When LiAu7 (Fm-3m) is calculated with DFT (r2SCAN), the theoretical band gap is 0.00 eV.

When intermetallic MnFeGa2 (P4/mmm, no. 123) is calculated with DFT (r2SCAN), the volume is 13.4 Å³/atom.